Simulation summary

* Na₂Tl₂B₁₀O₁₇ [No. 15]: r2SCAN mean on-site interatomic force constant (IFC) for Na 49 N/m, mean on-site interatomic force constant (IFC) for Tl 26 N/m, mean on-site interatomic force constant (IFC) for B 613 N/m, mean on-site interatomic force constant (IFC) for O 438 N/m
* SrFeTeO₆ [No. 5]: r2SCAN+U mean on-site interatomic force constant (IFC) for Sr 94 N/m, mean on-site interatomic force constant (IFC) for Fe 378 N/m, mean on-site interatomic force constant (IFC) for Te 689 N/m, mean on-site interatomic force constant (IFC) for O 217 N/m
* GdPS [No. 62]: r2SCAN mean on-site interatomic force constant (IFC) for Gd 134 N/m, mean on-site interatomic force constant (IFC) for P 152 N/m, mean on-site interatomic force constant (IFC) for S 120 N/m
* Mg₂SnGeN₄ [No. 31]: r2SCAN mean on-site interatomic force constant (IFC) for Mg 186 N/m, mean on-site interatomic force constant (IFC) for Sn 361 N/m, mean on-site interatomic force constant (IFC) for Ge 423 N/m, mean on-site interatomic force constant (IFC) for N 272 N/m